Q: What does RPBE//rev-vdW-DF2 give for CH₃C(O)CC(CH₂)O* + O* → CH₃C(O)CC(CH)O* + OH* on Mo(110)?
A: The activation barrier from the separately adsorbed reactants is 1.82 eV.

Task: estimate the RPBE//rev-vdW-DF2 result for CH₃NC(CH₃)NCH₂* + O* → CH₃NC(CH₃)NCH* + OH* on Ru(101̄1).
Answer: activation barrier from the separately adsorbed reactants 1.31 eV

Q: What does rev-vdW-DF2 give for the formation of HF* and Al* from AlF* and H* on Rh(111) (remark: this method missed its lab check; only an estimate, as no saddle converged; the top lies below the separated reactants or products)?
A: The activation barrier from the separately adsorbed reactants is 2.28 eV.

Q: What does rev-vdW-DF2 give for IrCl₃* + Zn* → IrCl₂* + ZnCl* on Ir(111) (remark: this method missed its lab check; the saddle is only one stage's, and another may be higher; DFT didn't follow the whole path)?
A: The activation barrier from the separately adsorbed reactants is 0.08 eV.